Relaxed structures from a DFT study of the reaction O-H* + Ti(NMe2)4 → O-Ti(NMe2)3* + HNMe2 (first ligand exchange) on hydroxylated monoclinic ZrO2(001), with 7.5 bridging OH per nm²

They can include metastable forms, forms that only their symmetry keeps from distorting, and reference structures, such as a clean host or a free molecule. Many lattices were held, and may come from another functional. Learned potentials proposed many of the starting structures, and made any amorphous part.

A slab (8 C, 40 H, 4 N, 72 O, 1 Ti and 32 Zr atoms), relaxed in r2SCAN+rVV10 with the first 36 atoms held:
157
Lattice="10.2553 0 0 0 10.4642 0 0 0 30" pbc="T T F"
H 3.344 1.965 6.001
H 8.471 1.965 6.001
H 3.344 7.197 6
H 8.47 7.197 6.002
O 3.894 1.322 6.456
O 9.021 1.323 6.457
O 3.893 6.554 6.456
O 9.021 6.554 6.457
H 0.603 0.282 6.557
H 5.73 0.278 6.562
H 0.602 5.511 6.561
H 5.73 5.51 6.561
O 4.349 3.903 6.783
O 9.478 3.904 6.783
O 4.349 9.136 6.783
O 9.477 9.136 6.783
O 1.222 0.825 7.076
O 6.349 0.824 7.077
O 1.222 6.057 7.077
O 6.349 6.056 7.077
Zr 3.026 5.014 7.702
Zr 8.153 5.014 7.702
Zr 3.026 10.246 7.702
Zr 8.154 10.246 7.702
Zr 5.121 2.435 7.93
Zr 10.249 2.435 7.93
Zr 5.122 7.667 7.93
Zr 10.249 7.667 7.93
O 1.74 3.493 8.247
O 6.868 3.492 8.246
O 1.74 8.725 8.247
O 6.868 8.724 8.246
O 3.649 1.244 9.036
O 8.777 1.244 9.037
O 3.649 6.476 9.036
O 8.777 6.476 9.037
O 4.072 3.922 9.332
O 9.199 3.925 9.327
O 4.079 9.159 9.332
O 9.194 9.159 9.346
O 5.995 1.633 9.844
O 5.991 6.869 9.837
O 0.847 1.656 9.864
O 0.855 6.887 9.855
Zr 2.505 2.792 10.238
Zr 7.635 2.795 10.238
Zr 2.503 8.036 10.236
Zr 7.621 8.036 10.247
Zr 4.776 0.218 10.68
Zr 9.887 0.217 10.688
Zr 9.891 5.449 10.668
Zr 4.757 5.453 10.667
O 1.331 4.298 10.97
O 6.436 4.269 10.99
O 1.335 9.547 10.959
O 6.452 9.516 11.019
O 3.201 1.33 11.627
O 3.183 6.561 11.624
O 8.317 6.568 11.625
O 8.305 1.332 11.671
O 3.667 3.872 11.914
O 8.794 3.855 11.883
O 3.674 9.101 11.901
O 8.789 9.111 11.946
O 5.543 6.174 12.535
O 0.384 0.882 12.596
O 5.547 0.937 12.586
O 0.369 6.106 12.586
Zr 7.24 5.005 12.84
Zr 2.085 4.981 12.859
Zr 2.107 10.223 12.857
Zr 7.243 10.233 12.925
Zr 4.36 2.429 13.319
Zr 9.456 2.403 13.327
Zr 4.356 7.646 13.296
Zr 9.479 7.653 13.327
O 0.895 3.486 13.64
O 0.945 8.695 13.583
O 5.985 3.615 13.725
O 6.019 8.79 13.691
O 2.775 1.295 14.206
O 2.771 6.52 14.202
O 7.878 6.525 14.225
O 7.868 1.307 14.347
O 8.369 3.99 14.403
O 3.195 3.979 14.487
O 3.239 9.215 14.47
O 8.377 9.246 14.568
O 5.08 6.967 15.295
O 10.189 7.041 15.326
O 5.06 1.797 15.351
O 10.162 1.803 15.372
Zr 1.714 7.992 15.539
Zr 1.703 2.778 15.576
Zr 6.869 2.872 15.594
Zr 6.855 8.007 15.591
Zr 3.831 0.211 15.82
Zr 3.791 5.441 15.837
Zr 8.911 5.405 15.848
Zr 8.925 0.26 16.025
O 0.549 9.706 16.172
O 0.561 4.493 16.321
O 5.607 9.584 16.401
O 5.583 4.463 16.479
H 1.16 10.334 16.613
O 2.455 1.266 16.745
H 1.175 5.138 16.736
H 6.253 5.1 16.808
O 2.453 6.523 16.777
O 7.603 6.583 16.807
O 8.061 3.915 16.888
O 7.431 1.373 16.999
O 2.914 9.087 17.047
O 2.947 3.843 17.07
O 8.037 9.11 17.147
H 6.06 9.939 17.199
H 3.553 3.156 17.365
H 3.471 8.373 17.378
H 8.529 8.355 17.491
H 9.691 2.703 17.975
H 0.996 1.86 18.106
H 4.724 1.235 18.294
H 7.534 3.573 18.323
N 9.567 0.625 18.405
C 10.241 1.929 18.525
H 5.237 3.168 18.624
H 1.116 10.002 18.645
H 4.094 10.088 18.669
H 9.897 9.053 18.832
H 5.773 8.3 18.943
C 4.786 0.404 19.008
Ti 7.674 1.066 18.957
C 0.093 10.025 19.037
N 6.141 10.373 19.104
N 7.243 3.184 19.272
C 5.82 3.489 19.483
H 0.118 2.25 19.565
H 5.674 4.571 19.59
C 6.215 9.031 19.64
H 7.256 8.742 19.802
H 4.385 0.785 19.965
H 0.149 10.142 20.123
H 9.091 3.696 20.166
H 7.87 4.981 20.179
C 8.029 3.901 20.286
H 5.454 2.994 20.388
H 5.682 8.947 20.599
N 8.024 0.92 20.919
H 10.091 1.369 21.125
H 5.969 0.629 21.347
H 7.72 3.591 21.286
C 9.207 1.161 21.722
C 6.92 0.779 21.855
H 9.435 0.288 22.356
H 9.064 2.013 22.409
H 6.824 1.673 22.497
H 7.082 10.393 22.538

A slab (8 C, 40 H, 4 N, 72 O, 1 Ti and 32 Zr atoms), relaxed in r2SCAN+rVV10 with the first 36 atoms held:
157
Lattice="10.2553 0 0 0 10.4642 0 0 0 30" pbc="T T F"
H 3.344 1.965 6.001
H 8.471 1.965 6.001
H 3.344 7.197 6
H 8.47 7.197 6.002
O 3.894 1.322 6.456
O 9.021 1.323 6.457
O 3.893 6.554 6.456
O 9.021 6.554 6.457
H 0.603 0.282 6.557
H 5.73 0.278 6.562
H 0.602 5.511 6.561
H 5.73 5.51 6.561
O 4.349 3.903 6.783
O 9.478 3.904 6.783
O 4.349 9.136 6.783
O 9.477 9.136 6.783
O 1.222 0.825 7.076
O 6.349 0.824 7.077
O 1.222 6.057 7.077
O 6.349 6.056 7.077
Zr 3.026 5.014 7.702
Zr 8.153 5.014 7.702
Zr 3.026 10.246 7.702
Zr 8.154 10.246 7.702
Zr 5.121 2.435 7.93
Zr 10.249 2.435 7.93
Zr 5.122 7.667 7.93
Zr 10.249 7.667 7.93
O 1.74 3.493 8.247
O 6.868 3.492 8.246
O 1.74 8.725 8.247
O 6.868 8.724 8.246
O 3.649 1.244 9.036
O 8.777 1.244 9.037
O 3.649 6.476 9.036
O 8.777 6.476 9.037
O 4.077 3.93 9.339
O 9.205 3.929 9.333
O 4.073 9.155 9.327
O 9.198 9.156 9.331
O 0.847 1.666 9.87
O 5.982 1.655 9.854
O 0.847 6.901 9.864
O 5.976 6.888 9.865
Zr 2.498 2.813 10.244
Zr 7.625 2.812 10.237
Zr 2.51 8.025 10.236
Zr 7.634 8.023 10.236
Zr 4.761 0.216 10.663
Zr 9.883 0.215 10.668
Zr 4.769 5.448 10.693
Zr 9.905 5.448 10.677
O 6.471 4.325 10.972
O 1.369 4.353 10.95
O 1.332 9.53 10.961
O 6.453 9.519 10.974
O 3.191 1.335 11.617
O 8.311 1.341 11.622
O 8.32 6.561 11.644
O 3.181 6.563 11.667
O 3.683 3.88 11.92
O 8.81 3.881 11.9
O 3.667 9.085 11.897
O 8.784 9.089 11.906
O 0.357 0.843 12.583
O 5.512 0.875 12.565
O 0.386 6.101 12.619
O 5.509 6.119 12.63
Zr 2.097 10.219 12.836
Zr 2.118 4.997 12.903
Zr 7.256 5.004 12.897
Zr 7.218 10.204 12.856
Zr 4.379 2.43 13.282
Zr 9.483 2.433 13.266
Zr 4.319 7.644 13.333
Zr 9.453 7.631 13.319
O 1.029 3.363 13.468
O 6.113 3.442 13.567
O 0.89 8.742 13.655
O 6 8.752 13.679
O 2.798 1.283 14.185
O 7.915 1.278 14.197
O 2.737 6.529 14.315
O 7.879 6.54 14.258
O 3.201 9.223 14.446
O 3.299 3.994 14.541
O 8.4 4.009 14.5
O 8.342 9.208 14.479
O 5.111 1.761 15.291
O 10.201 1.804 15.283
O 4.968 7.094 15.424
O 10.126 7.103 15.363
Zr 1.741 2.743 15.464
Zr 6.903 2.758 15.522
Zr 1.667 8.037 15.561
Zr 6.832 7.997 15.602
Zr 3.834 0.222 15.794
Zr 8.964 0.216 15.792
O 0.607 4.51 15.828
Zr 3.845 5.463 15.997
Zr 8.962 5.485 16.014
O 5.703 4.458 16.119
H 1.119 5.176 16.333
O 0.599 9.772 16.343
O 5.641 9.698 16.439
H 6.291 5.117 16.575
O 2.501 1.3 16.749
H 1.229 10.431 16.716
H 6.294 10.383 16.71
O 7.613 1.266 16.766
O 7.381 6.471 16.779
O 2.217 6.48 16.898
O 8.079 3.804 17.031
O 3.033 9.052 16.978
O 8.131 9.091 16.966
O 2.681 3.889 17.098
H 3.771 8.442 17.103
H 8.464 3.132 17.6
H 3.126 3.199 17.605
H 0.135 7.896 17.934
H 7.851 9.219 17.876
N 4.249 5.607 18.333
N 10.091 5.795 18.255
H 0.706 2.861 18.4
H 8.754 7.419 18.378
H 5.937 6.885 18.502
H 4.376 7.729 18.514
H 4.644 3.522 18.63
H 6.074 4.548 18.615
C 9.811 7.21 18.556
Ti 2.075 5.545 18.715
C 4.894 6.827 18.835
C 5.022 4.506 18.922
H 2.446 8.471 18.944
H 1.967 1.883 19.156
H 9.41 3.999 19.196
H 8.249 5.332 19.212
C 1.258 2.706 19.331
C 9.316 5.079 19.284
H 10.027 7.442 19.606
N 1.924 3.92 19.753
H 4.885 6.846 19.936
H 5.004 4.555 20.02
C 2.264 8.212 19.987
H 0.54 2.37 20.098
N 2.016 6.79 20.166
H 9.651 5.356 20.295
H 1.393 8.795 20.322
H 3.127 8.541 20.585
H 3.378 2.841 20.838
C 2.658 3.663 20.977
H 3.215 4.542 21.304
C 1.573 6.551 21.525
H 1.241 5.525 21.667
H 1.98 3.362 21.792
H 0.728 7.214 21.769
H 2.371 6.772 22.252

A slab (8 C, 40 H, 4 N, 72 O, 1 Ti and 32 Zr atoms), relaxed in r2SCAN+rVV10 with the first 36 atoms held:
157
Lattice="10.2553 0 0 0 10.4642 0 0 0 30" pbc="T T F"
H 3.344 1.965 6.001
H 8.471 1.965 6.001
H 3.344 7.197 6
H 8.47 7.197 6.002
O 3.894 1.322 6.456
O 9.021 1.323 6.457
O 3.893 6.554 6.456
O 9.021 6.554 6.457
H 0.603 0.282 6.557
H 5.73 0.278 6.562
H 0.602 5.511 6.561
H 5.73 5.51 6.561
O 4.349 3.903 6.783
O 9.478 3.904 6.783
O 4.349 9.136 6.783
O 9.477 9.136 6.783
O 1.222 0.825 7.076
O 6.349 0.824 7.077
O 1.222 6.057 7.077
O 6.349 6.056 7.077
Zr 3.026 5.014 7.702
Zr 8.153 5.014 7.702
Zr 3.026 10.246 7.702
Zr 8.154 10.246 7.702
Zr 5.121 2.435 7.93
Zr 10.249 2.435 7.93
Zr 5.122 7.667 7.93
Zr 10.249 7.667 7.93
O 1.74 3.493 8.247
O 6.868 3.492 8.246
O 1.74 8.725 8.247
O 6.868 8.724 8.246
O 3.649 1.244 9.036
O 8.777 1.244 9.037
O 3.649 6.476 9.036
O 8.777 6.476 9.037
O 4.067 3.928 9.346
O 9.207 3.925 9.332
O 4.068 9.156 9.333
O 9.201 9.155 9.329
O 0.863 1.638 9.836
O 0.868 6.866 9.843
O 5.98 1.656 9.857
O 5.973 6.891 9.861
Zr 2.493 2.804 10.245
Zr 7.63 2.804 10.237
Zr 2.506 8.027 10.243
Zr 7.631 8.027 10.234
Zr 4.76 0.218 10.672
Zr 9.887 0.221 10.665
Zr 9.907 5.447 10.678
Zr 4.759 5.454 10.687
O 1.327 4.282 11.019
O 6.465 4.323 10.954
O 1.313 9.506 10.987
O 6.455 9.53 10.969
O 3.189 1.344 11.626
O 8.314 1.33 11.623
O 8.328 6.563 11.622
O 3.177 6.567 11.674
O 3.666 3.889 11.942
O 8.803 3.868 11.902
O 3.662 9.094 11.91
O 8.789 9.105 11.904
O 0.417 0.935 12.538
O 5.498 0.877 12.584
O 5.513 6.12 12.597
O 0.416 6.158 12.579
Zr 2.117 4.999 12.931
Zr 7.234 4.99 12.858
Zr 2.107 10.23 12.852
Zr 7.213 10.216 12.857
Zr 4.354 2.438 13.311
Zr 9.491 2.414 13.294
Zr 4.33 7.631 13.342
Zr 9.47 7.65 13.297
O 6.091 3.447 13.566
O 6.012 8.735 13.647
O 0.905 3.54 13.687
O 0.861 8.821 13.699
O 2.768 1.294 14.218
O 7.914 1.284 14.202
O 7.894 6.525 14.2
O 2.727 6.537 14.35
O 8.377 3.982 14.475
O 3.217 9.219 14.463
O 8.326 9.208 14.48
O 3.254 4.004 14.573
O 10.227 1.723 15.299
O 5.077 1.796 15.309
O 10.185 7.012 15.298
O 5.018 7.054 15.362
Zr 6.87 2.757 15.536
Zr 1.741 2.773 15.593
Zr 1.704 8.049 15.575
Zr 6.825 8.014 15.584
Zr 3.828 0.223 15.815
Zr 8.932 0.2 15.836
Zr 8.935 5.447 15.838
O 5.684 4.453 16.117
Zr 3.806 5.506 16.074
O 5.693 9.737 16.341
O 0.482 4.358 16.379
O 0.487 9.663 16.459
H 6.263 5.07 16.611
O 7.531 6.499 16.724
O 2.506 1.317 16.8
O 7.592 1.288 16.769
H 1.14 10.308 16.803
H 6.318 10.367 16.762
O 2.991 9.117 16.932
O 8.044 3.857 17.046
O 2.26 6.606 17.011
H 1.015 4.814 17.053
O 8.091 9.08 17.061
O 2.873 3.87 17.157
H 8.595 3.183 17.458
H 8.683 8.435 17.46
H 3.357 3.157 17.587
H 10.205 6.811 17.571
H 2.779 8.958 17.897
H 4.665 8.023 17.994
N 4.504 5.911 18.232
H 9.26 5.456 18.322
H 6.194 7.195 18.334
C 9.863 6.363 18.509
H 6.343 4.897 18.552
C 5.117 7.199 18.553
H 4.904 3.901 18.796
C 5.311 4.906 18.923
H 9.139 7.064 18.966
Ti 2.586 6.624 19.067
H 0.355 8.634 19.083
N 0.717 6.089 19.381
H 1.112 10.198 19.383
N 2.43 8.553 19.522
H 5.043 7.386 19.64
H 3.371 10.446 19.563
C 1.1 9.141 19.689
H 2.8 3.885 19.95
H 5.352 5.127 19.997
H 4.408 9.109 20.09
C 3.389 9.487 20.107
H 9.969 4.576 20.485
C 0.152 5.579 20.62
N 3.095 5.809 20.741
H 0.777 9.104 20.741
C 3.063 4.371 20.896
H 9.59 6.234 20.965
H 4.029 3.967 21.234
H 3.125 9.711 21.152
H 0.895 5.533 21.409
H 2.312 4.067 21.642
H 3.368 7.555 21.875
C 3.387 6.47 21.99
H 4.381 6.182 22.374
H 2.657 6.199 22.772

A slab (8 C, 40 H, 4 N, 72 O, 1 Ti and 32 Zr atoms), relaxed in r2SCAN+rVV10 with the first 36 atoms held:
157
Lattice="10.2553 0 0 0 10.4642 0 0 0 30" pbc="T T F"
H 3.344 1.965 6.001
H 8.471 1.965 6.001
H 3.344 7.197 6
H 8.47 7.197 6.002
O 3.894 1.322 6.456
O 9.021 1.323 6.457
O 3.893 6.554 6.456
O 9.021 6.554 6.457
H 0.603 0.282 6.557
H 5.73 0.278 6.562
H 0.602 5.511 6.561
H 5.73 5.51 6.561
O 4.349 3.903 6.783
O 9.478 3.904 6.783
O 4.349 9.136 6.783
O 9.477 9.136 6.783
O 1.222 0.825 7.076
O 6.349 0.824 7.077
O 1.222 6.057 7.077
O 6.349 6.056 7.077
Zr 3.026 5.014 7.702
Zr 8.153 5.014 7.702
Zr 3.026 10.246 7.702
Zr 8.154 10.246 7.702
Zr 5.121 2.435 7.93
Zr 10.249 2.435 7.93
Zr 5.122 7.667 7.93
Zr 10.249 7.667 7.93
O 1.74 3.493 8.247
O 6.868 3.492 8.246
O 1.74 8.725 8.247
O 6.868 8.724 8.246
O 3.649 1.244 9.036
O 8.777 1.244 9.037
O 3.649 6.476 9.036
O 8.777 6.476 9.037
O 4.07 3.924 9.333
O 9.202 3.925 9.33
O 4.069 9.16 9.34
O 9.207 9.158 9.33
O 0.857 6.88 9.85
O 0.861 1.645 9.854
O 5.974 1.658 9.862
O 5.98 6.888 9.857
Zr 2.506 2.797 10.244
Zr 7.632 2.794 10.234
Zr 2.497 8.037 10.244
Zr 7.632 8.034 10.235
Zr 4.757 0.22 10.683
Zr 9.904 0.213 10.679
Zr 4.762 5.449 10.672
Zr 9.889 5.45 10.669
O 1.325 4.287 10.981
O 6.46 4.301 10.966
O 1.337 9.53 11
O 6.464 9.551 10.953
O 8.326 1.33 11.628
O 3.185 6.569 11.629
O 8.318 6.564 11.623
O 3.177 1.335 11.669
O 3.668 3.861 11.91
O 8.795 3.867 11.904
O 3.669 9.111 11.927
O 8.804 9.101 11.896
O 0.403 0.901 12.597
O 5.507 0.883 12.597
O 0.399 6.134 12.566
O 5.5 6.105 12.583
Zr 2.11 4.995 12.857
Zr 7.219 4.984 12.856
Zr 2.124 10.23 12.914
Zr 7.225 10.214 12.853
Zr 4.343 2.409 13.341
Zr 9.469 2.415 13.299
Zr 4.349 7.657 13.31
Zr 9.493 7.654 13.295
O 6.031 3.5 13.64
O 0.939 8.742 13.648
O 6.078 8.676 13.568
O 0.894 3.533 13.669
O 7.883 1.29 14.209
O 2.765 6.527 14.226
O 7.906 6.516 14.202
O 2.745 1.301 14.344
O 3.224 3.995 14.47
O 8.343 3.977 14.479
O 3.28 9.24 14.547
O 8.363 9.207 14.454
O 10.174 1.793 15.337
O 5.052 7.028 15.326
O 10.191 7.029 15.316
O 5.039 1.835 15.355
Zr 6.852 7.986 15.539
Zr 1.7 2.806 15.573
Zr 6.845 2.794 15.593
Zr 1.75 8.009 15.59
Zr 8.922 0.208 15.813
Zr 8.936 5.457 15.826
Zr 3.79 5.445 15.851
Zr 3.825 0.258 16.016
O 5.731 9.734 16.107
O 5.694 4.518 16.317
O 0.505 9.68 16.318
O 0.518 4.486 16.355
H 6.302 10.328 16.634
H 1.166 5.168 16.672
H 6.309 5.152 16.746
H 1.112 10.378 16.665
O 7.609 1.312 16.771
O 2.37 6.471 16.773
O 7.589 6.538 16.771
O 2.989 3.814 16.946
O 2.238 1.269 16.983
O 8.064 9.104 17.036
O 8.101 3.886 17.065
O 2.955 9.07 17.051
H 8.682 3.212 17.43
H 8.598 8.412 17.438
H 4.894 2.746 17.646
H 2.621 3.598 17.874
H 2.46 9.289 17.878
N 4.537 0.762 18.304
H 0.134 2.389 18.28
H 6.273 1.979 18.477
C 5.185 2.085 18.461
H 4.927 9.175 18.561
H 10.016 0.319 18.687
H 6.361 10.204 18.676
H 0.107 4.047 18.885
H 10.048 9.032 18.915
C 5.297 10.132 18.933
Ti 2.689 1.143 19.065
C 0.463 3.031 19.107
N 1.911 2.994 19.238
C 0.163 9.985 19.316
H 4.894 2.597 19.389
N 1.611 10.006 19.362
H 1.825 7.938 19.732
H 2.104 5.005 19.832
H 10.201 2.695 20.023
H 5.207 10.131 20.023
C 2.345 3.994 20.2
C 2.09 8.905 20.19
H 3.425 3.941 20.35
H 3.174 8.942 20.298
H 9.983 10.106 20.323
N 3.363 1.188 20.912
H 5.465 1.446 20.96
H 1.857 3.879 21.179
H 1.64 8.933 21.193
H 1.305 1.063 21.413
C 4.597 1.453 21.616
C 2.285 1.17 21.889
H 4.566 2.436 22.119
H 4.772 0.703 22.407
H 2.265 2.096 22.483
H 2.404 0.338 22.601

A slab (8 C, 40 H, 4 N, 72 O, 1 Ti and 32 Zr atoms), relaxed in r2SCAN+rVV10 with the first 36 atoms held:
157
Lattice="10.2553 0 0 0 10.4642 0 0 0 30" pbc="T T F"
H 3.344 1.965 6.001
H 8.471 1.965 6.001
H 3.344 7.197 6
H 8.47 7.197 6.002
O 3.894 1.322 6.456
O 9.021 1.323 6.457
O 3.894 6.554 6.456
O 9.021 6.554 6.456
H 0.603 0.282 6.557
H 5.73 0.278 6.562
H 0.602 5.511 6.561
H 5.73 5.51 6.561
O 4.349 3.903 6.783
O 9.478 3.904 6.783
O 4.349 9.136 6.783
O 9.477 9.136 6.783
O 1.222 0.825 7.076
O 6.349 0.824 7.078
O 1.222 6.057 7.077
O 6.349 6.056 7.077
Zr 3.026 5.014 7.702
Zr 8.153 5.014 7.702
Zr 3.026 10.246 7.702
Zr 8.154 10.246 7.702
Zr 5.121 2.435 7.93
Zr 10.249 2.435 7.93
Zr 5.122 7.667 7.93
Zr 10.249 7.667 7.93
O 1.74 3.493 8.247
O 6.868 3.492 8.246
O 1.74 8.725 8.247
O 6.868 8.724 8.246
O 3.649 1.244 9.036
O 8.777 1.244 9.037
O 3.649 6.476 9.036
O 8.777 6.476 9.036
O 4.072 3.925 9.337
O 9.199 3.926 9.337
O 4.072 9.157 9.338
O 9.198 9.156 9.339
O 0.861 1.641 9.847
O 5.988 1.641 9.847
O 0.86 6.874 9.848
O 5.988 6.874 9.847
Zr 2.502 2.798 10.241
Zr 7.629 2.798 10.24
Zr 2.503 8.029 10.241
Zr 7.628 8.03 10.243
Zr 4.765 0.22 10.677
Zr 9.893 0.219 10.675
Zr 4.764 5.452 10.677
Zr 9.891 5.454 10.676
O 1.322 4.289 10.988
O 6.449 4.286 10.993
O 1.321 9.513 10.994
O 6.448 9.514 10.999
O 3.194 1.334 11.63
O 8.32 1.333 11.629
O 3.192 6.566 11.632
O 8.318 6.567 11.631
O 3.668 3.875 11.92
O 8.795 3.874 11.917
O 3.668 9.106 11.923
O 8.793 9.107 11.927
O 0.405 0.913 12.567
O 5.533 0.919 12.574
O 0.398 6.148 12.58
O 5.532 6.151 12.576
Zr 2.099 4.99 12.876
Zr 7.234 4.993 12.877
Zr 2.103 10.223 12.877
Zr 7.232 10.226 12.883
Zr 4.357 2.423 13.314
Zr 9.486 2.418 13.306
Zr 4.354 7.654 13.318
Zr 9.48 7.657 13.322
O 0.903 3.525 13.665
O 6.03 3.541 13.681
O 0.888 8.779 13.691
O 6.018 8.779 13.694
O 2.775 1.292 14.224
O 7.91 1.303 14.225
O 2.767 6.527 14.228
O 7.901 6.526 14.231
O 3.223 3.979 14.5
O 8.373 3.979 14.499
O 3.221 9.212 14.505
O 8.348 9.223 14.516
O 5.07 1.781 15.332
O 10.21 1.762 15.329
O 5.065 7.011 15.344
O 10.187 7.028 15.353
Zr 1.726 2.771 15.605
Zr 6.865 2.774 15.605
Zr 1.722 8.016 15.616
Zr 6.846 8.02 15.626
Zr 3.821 0.216 15.86
Zr 8.936 0.225 15.879
Zr 3.801 5.446 15.856
Zr 8.936 5.439 15.858
O 0.559 4.47 16.343
O 5.632 4.457 16.4
O 0.526 9.655 16.432
O 5.654 9.674 16.431
H 6.279 5.135 16.706
O 7.491 1.228 16.758
O 2.482 1.31 16.793
H 1.172 5.098 16.78
O 2.45 6.534 16.799
O 7.537 6.51 16.782
H 6.291 10.335 16.797
H 1.142 10.24 16.914
O 8.112 3.849 17.008
O 2.972 3.878 17.088
O 2.975 9.113 17.087
O 8.127 9.091 17.1
H 8.752 8.442 17.44
H 3.525 3.205 17.497
H 3.534 8.459 17.516
H 7.773 3.933 17.942
H 0.003 2.673 18.243
H 0.115 6.523 18.214
H 9.764 0.964 18.303
H 5.477 2.971 18.512
C 10.219 1.789 18.888
H 8.736 6.59 18.932
H 5.733 5.461 19.027
H 0.992 1.476 19.128
H 6.723 1.868 19.131
H 1.742 4.86 19.093
C 9.795 6.435 19.158
C 6.146 2.764 19.365
N 7.033 3.886 19.607
N 10.012 5.159 19.79
H 10.144 7.269 19.791
C 6.297 5.105 19.904
C 1.165 4.887 20.029
N 9.422 2.038 20.066
H 5.499 2.566 20.236
H 6.976 5.913 20.199
H 8.732 0.065 20.306
Ti 8.81 3.813 20.404
H 1.288 3.916 20.525
H 5.579 4.952 20.725
H 1.611 5.655 20.681
C 9.254 0.853 20.873
H 10.224 0.438 21.193
H 8.669 1.072 21.769
H 6.903 2.771 22.222
N 8.568 4.056 22.28
H 10.13 5.397 22.663
C 7.468 3.382 22.935
C 9.31 4.9 23.186
H 6.766 4.098 23.39
H 8.668 5.679 23.63
H 7.821 2.715 23.738
H 9.736 4.319 24.02

A slab (6 C, 33 H, 3 N, 72 O, 1 Ti and 32 Zr atoms), relaxed in r2SCAN+rVV10 with the first 36 atoms held:
147
Lattice="10.2553 0 0 0 10.4642 0 0 0 30" pbc="T T F"
H 3.344 1.965 6.001
H 8.471 1.965 6.001
H 3.344 7.197 6
H 8.47 7.197 6.002
O 3.894 1.322 6.456
O 9.021 1.323 6.457
O 3.893 6.554 6.456
O 9.021 6.554 6.457
H 0.603 0.282 6.557
H 5.73 0.278 6.562
H 0.602 5.511 6.561
H 5.73 5.51 6.561
O 4.349 3.903 6.783
O 9.478 3.904 6.783
O 4.349 9.136 6.783
O 9.477 9.136 6.783
O 1.222 0.825 7.076
O 6.349 0.824 7.077
O 1.222 6.057 7.077
O 6.349 6.056 7.077
Zr 3.026 5.014 7.702
Zr 8.153 5.014 7.702
Zr 3.026 10.246 7.702
Zr 8.154 10.246 7.702
Zr 5.121 2.435 7.93
Zr 10.249 2.435 7.93
Zr 5.122 7.667 7.93
Zr 10.249 7.667 7.93
O 1.74 3.493 8.247
O 6.868 3.492 8.246
O 1.74 8.725 8.247
O 6.868 8.724 8.246
O 3.649 1.244 9.036
O 8.777 1.244 9.037
O 3.649 6.476 9.036
O 8.777 6.476 9.037
O 4.071 3.925 9.332
O 9.2 3.925 9.334
O 4.074 9.156 9.336
O 9.195 9.157 9.345
O 0.857 1.639 9.849
O 5.99 1.643 9.849
O 0.862 6.873 9.843
O 5.985 6.879 9.846
Zr 2.5 2.796 10.233
Zr 7.633 2.798 10.242
Zr 2.503 8.029 10.238
Zr 7.623 8.036 10.247
Zr 4.779 0.214 10.678
Zr 9.886 0.22 10.682
Zr 4.759 5.454 10.67
Zr 9.89 5.455 10.672
O 1.314 4.286 10.985
O 6.452 4.293 10.976
O 1.315 9.514 10.989
O 6.461 9.521 11.007
O 3.199 1.331 11.621
O 3.188 6.566 11.627
O 8.313 6.568 11.632
O 8.313 1.332 11.653
O 3.655 3.876 11.903
O 8.795 3.863 11.912
O 3.67 9.104 11.914
O 8.795 9.111 11.947
O 0.4 0.913 12.573
O 5.537 0.91 12.58
O 0.393 6.152 12.571
O 5.532 6.152 12.561
Zr 2.085 4.987 12.868
Zr 7.239 5.006 12.85
Zr 2.093 10.21 12.868
Zr 7.252 10.231 12.923
Zr 4.331 2.408 13.28
Zr 9.473 2.404 13.329
Zr 4.362 7.654 13.308
Zr 9.475 7.66 13.338
O 6.002 3.557 13.644
O 0.88 3.532 13.679
O 0.895 8.761 13.684
O 6.049 8.756 13.675
O 2.756 1.282 14.197
O 2.777 6.518 14.215
O 7.896 6.527 14.236
O 7.9 1.312 14.293
O 3.218 3.973 14.485
O 8.341 3.993 14.467
O 3.222 9.194 14.484
O 8.383 9.247 14.574
O 5.051 1.786 15.273
O 5.076 7.009 15.33
O 10.203 6.972 15.331
O 10.206 1.762 15.367
Zr 6.8 2.822 15.523
Zr 1.74 2.773 15.601
Zr 1.723 7.991 15.597
Zr 6.875 8.002 15.605
Zr 3.825 0.204 15.819
Zr 3.808 5.451 15.838
Zr 8.936 5.407 15.864
Zr 8.96 0.268 16.054
O 0.556 4.455 16.383
O 5.646 4.47 16.38
O 0.515 9.592 16.416
O 5.65 9.669 16.352
H 6.254 10.339 16.747
O 2.546 1.332 16.752
O 7.352 1.291 16.831
H 1.181 5.091 16.793
H 6.286 5.096 16.785
O 2.458 6.526 16.788
O 7.59 6.491 16.801
O 8.116 3.761 17.008
H 1.105 10.091 17.006
O 2.989 3.883 17.074
O 2.963 9.12 17.073
O 8.042 9.065 17.112
H 3.578 3.208 17.428
H 3.513 8.469 17.518
H 8.574 8.41 17.574
H 0.815 2.35 18.249
N 9.43 1.01 18.361
Ti 8.016 2.54 18.395
H 4.459 1.432 18.579
H 10.1 4.656 18.643
H 1.265 0.702 18.694
H 5.873 0.375 18.804
C 0.489 1.471 18.811
C 5.374 1.27 19.182
N 6.254 2.414 19.158
H 4.697 3.853 19.158
H 7.925 10.198 19.153
C 8.94 0.065 19.375
H 9.577 9.632 19.418
C 5.616 3.594 19.708
H 6.289 4.453 19.656
C 9.835 4.535 19.695
H 0.455 1.76 19.87
N 8.786 3.552 19.854
H 9.522 5.514 20.094
H 5.029 1.052 20.205
H 0.502 4.247 20.227
H 8.962 0.522 20.377
H 5.33 3.442 20.761
C 8.48 3.356 21.254
H 7.664 2.641 21.376
H 8.184 4.304 21.734
H 9.355 2.979 21.809
